Computed values

With r²SCAN ΔSCF on r²SCAN+rVV10 geometries, we obtain for a surface Al atom (bonded to 3 N, and to C of the adsorbate; 1.7 Å below the adsorbate-free surface's top heavy atom; Al-N 1.88 Å, Al-adsorbate C 2.13 Å) beside intact adsorbed GaMe3 on AlN(0001) with 3/4 ML of F (1 ML = one per top-layer Al atom) (coverage 1.00 per nm²) (remark: its lab check passed, but had no case like this; the slab has an unscreened polarization field; at best metastable, as a reacted form is lower; a bond of the surface opens) a final-state (screening) part of the Al 2p3/2 shift (relative to the substrate's own line) of 0.11 eV.
Calculations on Fe(N) in Nb4N3 (I4/mmm, No. 139) (the lowest of the inequivalent sites, rich limits set by the pure elements or spontaneous vacancies, ignoring other compounds) with DFT-r2SCAN (remark: not checked against measurements) yield a solution energy (Nb-rich, Fe from bulk Fe) of 3.52 eV and a solution energy (N-rich, Fe from bulk Fe) of 5.69 eV.
Calculations on Tc on Si's site in alpha-quartz SiO2 (P3221) (charge +1, spin 1, about C2 symmetry) with r²SCAN on HSE06 geometries yield a net spin on all the O atoms of 0.61 electrons, a net spin on all the Si atoms of 0.03 electrons and a net spin on all the Tc atoms of 1.35 electrons.
Calculations on an ordered monolayer of the phosphonic acid C18H39O3P (R-PO(OH)2 → RPO3H* + ½ H2, R = octadecyl) on unmodified titanium (0001) (4.49 molecules per nm², 1 per cell) with rev-vdW-DF2 (remark: not checked against measurements; r2SCAN+rVV10's magnetism here may be an artefact) yield a work function of the uncoated surface of 4.59 eV.
With DFT-r2SCAN, we obtain for polar o-Hf0.5Zr0.5O2 with 12.5% of the cations replaced by Ce (clamped to the polar phase's (111) plane at +2% biaxial strain, in its own lowest orientation, one quasi-random Hf14Zr14Ce4O64 cell) (remark: not checked against measurements) an energy relative to the polar Pca21 film of 0.0 meV per formula unit.
With HSE06-D3(BJ)//r²SCAN+rVV10, we obtain for the reaction Zr(CH3COO)3* + CH3COOH(g) → Zr(CH3COO)4* + H* (on O) at a top Zr atom (originally bonded to 6 O) on bare monoclinic ZrO2(-111) (1.33 nm² cell) (remark: not checked against measurements; a state may be metastable) a reaction energy of the ligand's uptake of -0.50 eV.
Calculations on a F(O)-H(i) pair in theta-aluminum oxide (charge -1, spin 1/2, on the O site with 3 Al at a mean 1.83 Å, about C1 symmetry, nucleus: Al with 4 O at 1.78 to 1.83 Å, 2.61 Å from the atom with the most spin) with DD-PBE0 on HSE06 geometries (remark: this charge is never the stable one) yield a quadrupole coupling eQVzz/h of ²⁷Al of 3.95 MHz and a net spin on the atom (in its Voronoi cell) of 0.184 electrons.
Calculations on the gas-phase protolysis Ta(CH3O)5 + N2H4 → Ta(NH2NH)(CH3O)4 + CH3OH with PW6B95-D3(BJ)//ωB97X-D3(BJ) (remark: the same calculation in ωB97M-V missed its lab check on activation energies; the saddle lies below the separated products) yield an activation enthalpy at 298 K (from separated reactants, singlet path) of 11.9 kJ/mol.
With r²SCAN+rVV10, we obtain for 3-atom Ti cluster on the Ag(111) surface (lowest form found, unreacted with the surface) (remark: this method missed its lab check) a binding energy per atom against isolated adatoms (positive if bound) of 0.74 eV, an energy to detach one atom as an isolated adatom of 1.54 eV, an energy per atom relative to the bulk metal of 1.59 eV and a binding energy per atom against free atoms (positive if bound) of 3.29 eV.
Calculations on a pair made of a vanadium-on-silicon substitution and a fluorine interstitial in 4H-silicon carbide (4H polytype, charge 0, on the Si site with 4 C at 1.89 to 1.90 Å, atom: V with 1 F at 1.90 Å and 4 C at 1.94 to 1.99 Å, part of the defect) with DFT-r2SCAN yield a Bader charge of V (ground state) of 1.69 e.
With PBEsol ΔSCF on r²SCAN geometries, we obtain for a S(O)-Ti(Hf) pair in monoclinic hafnia (P21/c, No. 14) (charge +2, on the O site with 3 Hf at 2.04 to 2.14 Å, atom: S with 1 O at 1.68 Å, 1 Ti at 2.33 Å and 5 Hf at 2.71 to 3.33 Å, part of the defect) (remark: such values missed their lab check, which had only other elements) a core-level S 2p binding-energy shift (relative to S on O's site at charge 0) of 2.92 eV.
Calculations on N on O's site next to interstitial F in monoclinic ZrO2 (P21/c) (charge -1, spin 1/2, on the O site with 3 Zr at a mean 2.09 Å, about C1 symmetry, nucleus: N with 3 Zr at 2.12 to 2.18 Å and 1 F at 2.16 Å, part of the defect and with the most spin) with DFT-HSE06 (remark: this charge is never the stable one) yield an isotropic ¹⁴N hyperfine coupling a of 25.9 MHz, an axial ¹⁴N hyperfine coupling b (A∥ = a + 2b) of 37.2 MHz, a quadrupole coupling eQVzz/h of ¹⁴N of 5.29 MHz, a field-gradient asymmetry η of 0.06, a net spin on the atom (in its Voronoi cell) of 0.801 electrons and a net s spin on the atom (in its PAW sphere) of 0.019 electrons.
With RPBE//rev-vdW-DF2, we obtain for CH3OH adsorbed on Ru(10-15) precovered with 1.2 dmbd per nm² (1.69 nm² cell, dmbd: 2,3-dimethylbutadiene) (remark: the same calculation in rev-vdW-DF2 missed its lab check on clean surfaces; the clean surface's cell may differ in width) a change in adsorption energy from the clean surface (positive if weaker) of 0.10 eV.
Calculations on a subsurface P interstitial in NiAl(110) (Al/Ni termination) (1.4 P atoms/nm², most stable site 2.15 to 4.3 Å deep) with rev-vdW-DF2 (remark: this method missed its lab check on pure metals; a host atom moved far off its site; metastable, as a structure with a displaced host atom lies lower) yield an absorption energy (P taken from gaseous PH3 minus 3/2 H2, negative if exothermic) of 2.71 eV and an energy relative to P on the surface of 3.75 eV.
Calculations on a Ga(Si)-Ga(Si) pair in zinc-blende Si0.5Ge0.5 (F-43m, No. 216) (an ordered alloy, charge -1, spin 1/2, about C2v symmetry, nucleus: Ga with 4 Ge at 2.42 to 2.45 Å, part of the defect, 2.44 Å from the atom with the most spin, mean of 2 alike) with DFT-HSE06 (remark: the cell is far too small for this state; the isotropic part lacks core polarization) yield an isotropic ⁶⁹Ga hyperfine coupling a of -24.6 MHz and an axial ⁶⁹Ga hyperfine coupling b (A∥ = a + 2b) of 20.3 MHz.
With ωB97M-V/SMD//B3LYP-D4, we obtain for the aqueous etch step in which H2O, aided by ethylenediamine (en), breaks the Ge-Si bond of the SiGe model cluster GeH2(SiH3)-SiH3 (3 further explicit waters, etchant at 1 mol/L, direct path with no adduct) (remark: this method missed its lab check) a Gibbs energy of the reactant complex relative to the separated reactants (25 °C) of 23.9 kJ/mol.
With DFT-HSE06, we obtain for Ga on Ge's site next to a vacancy of Ge in diamond-cubic Ge (Fd-3m) (at the measured lattice, charge 0, spin 1/2, about Cs symmetry, nucleus: Ge with 3 Ge at 2.48 to 2.53 Å, 3.58 Å from the atom with the most spin, mean of 2 alike) (remark: sensitive to the k-mesh; rough, as it's sensitive to the k-mesh; the isotropic part lacks core polarization) a principal ⁷³Ge hyperfine value (smallest in size) of -41.4 MHz, a principal ⁷³Ge hyperfine value (middle in size) of -42.4 MHz and a principal ⁷³Ge hyperfine value (largest in size) of -47.6 MHz.
With DFT-r2SCAN, we obtain for an O atom (bonded to 3 Ga; 3.64 Å from the defect) at an O vacancy with one H 4.1 Å away (charge +1; as H on metal; the missing O was bonded to 3 Ga; the metals nearest to the vacant site are Ga at 2.2 Å, Ga at 2.6 Å, Ga at 2.9 Å, Ga at 3.1 Å and Ga at 3.1 Å) in amorphous In-Ga oxide (In:Ga = 1:5) (remark: not checked against measurements; a learned potential made the glass; without the cell's charged background, about 0.2 eV higher per unit of positive charge; with the core hole its sign may differ) an initial-state O 1s binding-energy shift (relative to its element's mean in the defect-free film) of 0.54 eV and an initial-state O 1s binding-energy shift (relative to the same atom without the defect) of 0.02 eV.
With DFT-HSE06, we obtain for Ru(Ti) in rutile titania (charge -1, spin 1/2, about D2h symmetry, nucleus: O with 3 Ti at 1.93 to 2.01 Å, 4.08 Å from the atom with the most spin, mean of 8 alike) an isotropic ¹⁷O hyperfine coupling a of -0.32 MHz, an axial ¹⁷O hyperfine coupling b (A∥ = a + 2b) of -0.34 MHz, a quadrupole coupling eQVzz/h of ¹⁷O of 1.74 MHz, a field-gradient asymmetry η of 0.85, a net spin on the atom (in its Voronoi cell) of 0.001 electrons and a net p spin on the atom (in its PAW sphere) of 0.001 electrons.
Calculations on the reaction As-Se + HCl → As-Cl + H-Se of one molecule with one As-Se bond in amorphous As2Se3 (at one 2.4 Å bond picked as typical, with the attacked As bonded to 3 Se, and the leaving Se to 1 Se and 1 As at an angle of 97° to the bond, with the molecule beside it, before it reacts) with r²SCAN+rVV10 (remark: a learned potential made the glass) yield a distance from the attacked As to the leaving Se of 2.40 Å, a distance from the attacked As to the molecule's Cl of 5.43 Å, a distance from the molecule's Cl to the transferred H of 1.34 Å and a distance from the leaving Se to the transferred H of 4.39 Å.
Calculations on a Si atom (in C3H9Si; bonded to 3 C, and to F of the surface) of reacted SiMe3Cl (split into C3H9FSi (with F from the slab, with no bond to the surface) and Cl (on In)) on fluorinated (111) face of bixbyite-structured In2O3 carrying 3.4 bridging fluorine atoms per square nanometer (coverage 0.56 per nm²) with PBEsol ΔSCF on r²SCAN+rVV10 geometries (remark: its lab check passed, but had no case like this; other products may be lower) yield a core-level Si 2p3/2 binding energy (from the vacuum level of the adsorbate-free surface, calibrated to one measured line) of 107.08 eV.
With RPBE, we obtain for Ni substituting for Sc at the Σ3 (112)[1-10] symmetric tilt grain boundary in L12 Al3Sc (0.61 solute atoms per nm²) (remark: not checked against measurements) a segregation energy from the same sort of site in bulk Al3Sc (negative if bound) (most stable site) of -0.91 eV.
Calculations on interstitial N paired with V substituting for Cu in copper (Fm-3m, No. 225) (108-site supercell) with PBEsol on rescaled r²SCAN geometries (remark: not checked against measurements; only an order of magnitude, with no vibrational entropy) yield a log10 of the equilibrium pairing constant (the pairs' concentration over the product of the lone atoms', all per host atom, in dilute solution at 100 °C) of 22.1 and a log10 of the equilibrium pairing constant (the pairs' concentration over the product of the lone atoms', all per host atom, in dilute solution at 400 °C) of 12.6.
Calculations on the formation of CoCl* and Cl* from CoCl2* on the Al/Co-terminated CoAl(110) slab with CH3 preadsorbed at a surface density of 6.6 nm⁻² (0.91 nm² cell) with harmonic transition-state theory on rev-vdW-DF2 (remark: this method missed its lab check on clean surfaces' barriers) yield a log10 of the backward rate constant in s⁻¹ (300 °C, per site at unit coverages) of 6.3 and a log10 of the reaction probability per collision from the gas (300 °C, if the layer doesn't block it) of 0.0.